First-principles data

Task: estimate the transition-state theory on HSE06-D3(BJ)//r2SCAN+rVV10 result for the etch step (*Si)2(*SiBr)SiBr + H2O(g) → (*Si)2SiBr(OH) + *SiHBr (H2O breaking the Si-Si dimer bond) on Si(100)-(2×1), with one Br on each dimer atom (1.18 nm² cell) (remark: r2SCAN+rVV10 missed its lab check on barriers).
Answer: log10 of the forward rate per vacant site (s⁻¹) from the gas at a reactant partial pressure of 1 Torr and 25 °C -24.2, log10 of the forward rate per vacant site (s⁻¹) from the gas at a reactant partial pressure of 1 Torr and 250 °C -12.9, log10 of the forward rate per vacant site (s⁻¹) from the gas at a reactant partial pressure of 1 Torr and 600 °C -6.8, log10 of the rate constant in s⁻¹ for reaction from the adsorbed state at 25 °C -18.9 and log10 of the rate constant in s⁻¹ for reaction from the adsorbed state at 250 °C -6.9